According to PBE+SOC, the (110) surface of zinc-blende GaAs (F-43m) (8.0 Å film) has an ionization energy of 4.8 eV. Measurements on it find an ionisation energy of 5.4 eV (single crystal, (110) face, cleaved surface, photoelectric yield spectra). At the vdW-DF-cx level, the (11-20) surface of ClCsIRb (R3m) (7.7 Å thick) shows an ionization energy of 4.8 eV. According to PBE, the (100) surface of ordered Na0.5Li0.5C (Imm2) (8.1 Å thick) has an ionization energy of 4.6 eV. According to RPBE+D3(BJ), the (11-20) surface of ordered HgSe0.5Te0.5 (P3m1) (6.6 Å thick) has an ionization energy of 5.1 eV. According to PBE0@PBE, a sheet of ordered In0.5Ga0.5Se (R3m) (2 layers thick) (remark: doubtful) has an ionization energy of 6.5 eV. According to LDA, the (10-10) surface of 2H-CSi (H-terminated 10.7 Å slab) has an ionization energy of 4.9 eV. At the LAK level, the (111) surface of Si (H-terminated 9.4 Å slab) shows an ionization energy of 5.1 eV. According to LDA, the (11-20) surface of As3GaIn2 (P3m1) (6.3 Å thick) has an ionization energy of 5.0 eV. According to PBEsol, the (11-20) surface of w-BN (5.1 Å thick) has an ionization energy of 6.6 eV. According to PBE0@PBE, the (001) surface of HLi4N (I4_1/a) (9.8 Å thick) has an ionization energy of 3.6 eV. At the PBE0@PBE level, the (100) surface of cristobalite-type AlPO4 (I-4) (7.6 Å film) shows an ionization energy of 10.2 eV. According to PBE0@PBE, the (010) surface of AsGa3PSb (Cm) (6.2 Å thick) has an ionization energy of 5.7 eV. At the PBE level, the (110) surface of diamond (C) (H-terminated 12.6 Å slab) shows an ionization energy of 3.0 eV. At the PBE+D3(BJ) level, a sheet of Pt2PBr (R3m) (2 layers) (remark: doubtful) shows an ionization energy of 5.5 eV. At the r2SCAN+rVV10 level, a sheet of massicot (OPb) (3 layers thick) shows an ionization energy of 5.0 eV. At the PBEsol level, a sheet of ordered Bi2Te2.5S0.5 (remark: doubtful) shows an ionization energy of 5.4 eV. According to PBEsol, a sheet of In4SSe2Te (remark: doubtful) has an ionization energy of 5.9 eV. According to LDA, the (100) surface of ScAlO3 (C2/m) (18.5 Å film) has an ionization energy of 6.8 eV. At the WC level, the (110) surface of SSn (Pnma) (9.4 Å thick) (remark: doubtful) shows an ionization energy of 4.9 eV. As measured, SSn (Pnma) has an ionisation energy of 4.71 eV (single crystal, 300 K, XPS). At the PW91 level, the (001) surface of BrSW (F-43m) (10.1 Å thick) shows an ionization energy of 4.7 eV. At the PBEsol level, a sheet of Al5Ga3Te4Se4 (remark: doubtful) shows an ionization energy of 5.1 eV. At the PBE level, the (11-20) surface of CuInO2 (R3m) (7.0 Å thick) shows an ionization energy of 4.6 eV. According to HSE06@PBE, a sheet of ordered WSe0.25S1.75 (remark: doubtful) has an ionization energy of 5.9 eV. At the r2SCAN level, the (10-10) surface of Cd5MgS5Se (P31m) (18.6 Å thick) shows an ionization energy of 6.3 eV. According to PBEsol, the (100) surface of matlockite (PbFCl) (P4/nmm) (8.1 Å film) has an ionization energy of 6.7 eV. According to rSCAN, a sheet of SnPtS4 (C2/m) (3 layers) has an ionization energy of 6.3 eV. According to PBEsol, the (11-20) surface of ordered Sn0.5Ge0.5 (P6_3mc) (H-terminated 8.6 Å slab) has an ionization energy of 4.7 eV. At the HSE06@PBE level, the (100) surface of HfSnO4 (Cmmm) (10.2 Å film) shows an ionization energy of 8.5 eV. According to r2SCAN, the (100) surface of ordered Si0.5Ge0.5 (Iba2) (H-terminated 10.2 Å slab) has an ionization energy of 4.2 eV. At the LDA level, the (11-20) surface of CdHgSeTe (P3m1) (8.9 Å thick) shows an ionization energy of 5.6 eV. At the PBE0@PBE level, the (010) surface of CdO3Zn2 (Imm2) (20.4 Å thick) shows an ionization energy of 7.8 eV. At the HSE06@PBE level, a sheet of GaInSeTe (P3m1) (1-layer) (remark: doubtful) shows an ionization energy of 5.8 eV.